r2SCAN+rVV10 predicts that Pb2 Se3 Sn4 Te3 in C2/m (remark: doubtful: it includes the strain energy of another functional's geometry) has an energy of mixing from PbSn2Te3 and PbSn2Se3 in the Immm structure of 16.62 meV/atom.

hybrid DFT (HSE06) predicts that Pb1 Se1 Sn2 Te2 in C2 (remark: doubtful: it includes the strain energy of another functional's geometry) has an energy of mixing from PbSn2Te3 and PbSn2Se3 in the Immm structure of -6.612 meV/atom.